Calculated properties

A (100) slab of Sc₁₂Ni₅Al [Immm] was studied in DFT-r2SCAN (remark: on (100), C next to Sc, H to Ni and Sc), where its r2SCAN final-state (FS) energy of CH₄ split into neighbouring adsorbates equals -1.48 eV.
The (110) surface of chalcopyrite MgSiAs2 [I-42d] was studied in DFT-r2SCAN (remark: on (110), C next to Si, H to As), where its r2SCAN final-state (FS) energy of CH₄ split into neighbouring adsorbates equals -0.27 eV.
Within DFT-r2SCAN, a (103) slab of Mn₂FeAl₃ [P4/mmm] (remark: on (103), C next to Al and Mn, H to Mn) is found to have a r2SCAN final-state (FS) energy of CH₄ split into neighbouring adsorbates of 0.08 eV.
Within DFT-r2SCAN, the (110) surface of B2 MnNi [Pm-3m] (remark: on (110), next to Mn and Ni) is found to have a r2SCAN final-state (FS) energy of CH₄ split into neighbouring adsorbates of -0.35 eV.
Within DFT-r2SCAN, the (001) surface of HfZr2Si2 [P4/mbm] (remark: on the Zr side of (001), C next to Zr, H to Hf and Zr) is found to have a r2SCAN final-state (FS) energy of CH₄ split into neighbouring adsorbates of -1.39 eV.
Within DFT-r2SCAN, a (101) slab of Y₂Al [Pnma] (remark: on (101), C next to Y, H to Al and Y) is found to have a r2SCAN final-state (FS) energy of CH₄ split into neighbouring adsorbates of -0.49 eV.
Within DFT-r2SCAN, a (100) slab of ScFeAl [Amm2] (remark: on the Sc side of (100), next to Al and Sc) is found to have a r2SCAN final-state (FS) energy of CH₄ split into neighbouring adsorbates of -0.17 eV.
A (310) slab of SrCu₄In₂ [I4/mcm] was studied in DFT-r2SCAN (remark: on (310), C next to Sr, H to Cu), where its r2SCAN final-state (FS) energy of CH₄ split into neighbouring adsorbates equals -0.06 eV.